formula, symmetry, system, theory, remark, surface energy [J/m²]
NaMg4Sn2, P42/mnm, (100) surface, DFT (r2SCAN), perhaps lowered by a distortion, 0.54